1. germanium dangling bond with two Si back-bonds and one Ge back-bond near the SiO2/Si0.5Ge0.5(001) interface, Si0.5Ge0.5 relaxed, 0.5 Å into the Si0.5Ge0.5 from interface 2, total charge 0, reaction: Ge• + H2O → Ge-OH + H: r2SCAN (remark: one path at one site in one model; the released atom ends up bonded, not free; not checked against measurements) energy of the initial state with respect to the neutral dangling bond plus free H2O -0.20 eV, ETS relative to neutral DB + H2O(g) 0.98 eV, relative energy of the final state (zero: separated neutral dangling bond and H2O gas molecule) 0.12 eV